Simulation summary

With r2SCAN, we obtain for BaMg<sub>5</sub>Cu<sub>2</sub> [Immm] a shear modulus of elasticity of 16 GPa and a modulus of elasticity in tension of 43 GPa. Calculations on CsAu<sub>3</sub>Si<sub>2</sub> [Pmmn] with r2SCAN yield a bulk modulus of 73 GPa.